Calculated properties

[r2SCAN meta-GGA] Hf2NiGa3 (space group Cm, No. 8), (20-1) surface plane (remark: on the first side of (20−1), with the saddle 0.88 eV below the gas): barrier to splitting gaseous CO in r2SCAN = 0.00 eV